When SrGa2O4 (P21/m) is calculated with r²SCAN, the lowest optical phonon at the zone centre (negative if imaginary) is 98.59 cm⁻¹, the mean electronic relative permittivity is 3.599 and the long-wavelength refractive index (mean over directions) is 1.897.